Compound; System; Method; Remark; Quadrupole coupling C_Q of ¹¹⁵In [MHz]
low-density non-crystalline InGaZnO₄ (mass density 5.24 g/cm³); In atom (bonded to 5 O at 2.09 to 2.31 Å), pristine structure from quench run 5; HSE06 on r2SCAN geometries; "such values missed their lab check, which had only other elements; a learned potential made the glass"; -198